Simulation summary

## monoclinic AgTiO(AsO4) [C2/c]
r²SCAN with spin–orbit coupling results
remark: The holes are so heavy that they may hop rather than move in bands, which the calculation assumes
undoped Seebeck coefficient (900 K): -725 μV/K

## triclinic Cu2ZnSnSe3S [P1]
r²SCAN with spin–orbit coupling results
remark: The undoped crystal's own electrons and holes change the coefficient by 10 μV/K or more up to 10¹⁸ per cm³ at 300 K, up to 10¹⁹ at 600 K and up to 10²⁰ at 900 K, and the second set's often at heavier doping and lower temperature too. Those values, of which some even have their sign reversed, hang on the gap, and on giving electrons and holes the same relaxation time. r2SCAN usually makes a gap too narrow. HSE06 gives these bands a gap of 0.86 eV
undoped Seebeck coefficient (third, 300 K): -259 μV/K
undoped Seebeck coefficient (third, 600 K): -124 μV/K
undoped Seebeck coefficient (third, 900 K): -73 μV/K